DFT results

Compound  Space group  Method  ρ(300 K) for 8 nm × 8 nm wire from r2SCAN [micro-ohm cm]
Ir3 U1  Pm-3m  r2SCAN meta-GGA  43.4